Cu4Au4In in I4/m / r²SCAN / field gradient Vzz (Cu) 2.30 ×10²¹ V/m² / field gradient's asymmetry (Cu) 0.07 / quadrupole coupling size (Cu) 12.3 MHz / highest NQR line (Cu) 6.13 MHz / field gradient Vzz (In) -3.40 ×10²¹ V/m² / field gradient's asymmetry (In) 0.00